| Compound | Symmetry | System | Theory | Remark | Electron effective mass [mₑ] | measured |
|---|---|---|---|---|---|---|
| selenious anhydride | P212121 | P = 1 GPa | r2SCAN+D3(BJ) | doubtful | 0.82 | - |
| Na6PO5Br | F-43m | - | r²SCAN | - | 0.44 | - |
| PbCd2SeTe2 | P3m1 | - | HSE | doubtful | 0.23 | - |
| perovskite potassium metatantalate | - | (110)-plane biaxial strain: -1% | r2SCAN-L | - | 0.42 | unstrained KTaO3 (perovskite, Pm-3m): electron mass = 0.8 m_e (density-of-states, Seebeck coefficient) |